gas-phase reaction In(CH3)3 + HI → In(CH3)2I + CH4 by PBE0-D3(BJ)//ωB97X-D3(BJ) (remark: the same calculation in ωB97M-V missed its lab check on activation energies) => singlet TS enthalpy relative to isolated reactants (T = 298 K) -4.0 kJ mol⁻¹